DFT results

Li2AgAl (space group F-43m), neutral Li vacancy (next to 4 Ag and 4 Li), 32-atom cell | PBEsol | N(E) within ~0.4 eV of EF 0.331 states/eV per atom